Calculated properties

Calculations on PtO$_2$ (010) (Pnnm) with a BaTiO$_3$ (11$\bar{2}$0) (R3m) overlayer, lattice match 3 with r²SCAN+rVV10 with HSE06 band edges yield a band offset VBM(BaTiO$_3$) − VBM(PtO$_2$) of -0.938 eV and a band offset CBM(BaTiO$_3$) − CBM(PtO$_2$) of 0.615 eV.
Calculations on PrOI (001) (P4/nmm) on a Ge (110) (Fd$\bar{3}$m) substrate, lattice match 4 with r²SCAN+rVV10 yield a work of separation W$_{sep}$ of 0.213 J m-2, a minimum interfacial distance of 3.76 Å and an interface dipole of -0.230 eV.